DFT (PBEsol) run on trigonal TiZrSSe₃ in P3m1, lattice fixed to that of TiPtSSe₃ finished: density of states within about 0.2 eV of the Fermi level = 0.225 states/eV per atom
r2SCAN+SOC run on monoclinic Ca₂AuCu₃ in Cm finished: density of states within about 0.2 eV of the Fermi level = 0.365 states/eV per atom
hybrid DFT (HSE06) run on tetragonal ErSeF in P4/nmm, lattice fixed to that of ErSF finished: density of states within about 0.2 eV of the Fermi level = 1.116 states/eV per atom, spin polarisation near the Fermi level = -91.64 %, largest spin moment on one atom = 2.781 μB
DFT (r2SCAN) run on Ge4Si3C in Pm, -3.6% biaxial strain in the (100) plane, other dimensions held finished: density of states within about 0.2 eV of the Fermi level = 0.122 states/eV per atom, energy relative to the unstrained cell = 37.38 meV/atom, mean in-plane stress, positive in tension = -9.525 GPa
AM05 run on rutile-type ruthenium dioxide, uniaxial [100] strain of +1% finished: density of states within about 0.2 eV of the Fermi level = 0.589 states/eV per atom, energy relative to the unstrained cell = 0.242 meV/atom, uniaxial stress, positive in tension = 0.813 GPa
DFT (r2SCAN) run on tetragonal Ta₂NbPd in P4/mmm finished: density of states within about 0.2 eV of the Fermi level = 0.896 states/eV per atom, mean Fermi velocity = 3.852 10⁵ m/s
DFT (PBEsol) run on Rh2CuAl in P4/mmm finished: density of states within about 0.2 eV of the Fermi level = 1.000 states/eV per atom, mean Fermi velocity = 2.859 10⁵ m/s, shear modulus (Hill average) = 88.41 GPa, Young's modulus (Hill average) = 233.6 GPa, Drude plasma energy (mean over directions) = 4.769 eV, Drude plasma energy (in the basal plane) = 4.588 eV
hybrid DFT (HSE06) run on tetragonal Ru₃Si in P4/mmm finished: density of states within about 0.2 eV of the Fermi level = 0.379 states/eV per atom, mean Fermi velocity = 6.502 10⁵ m/s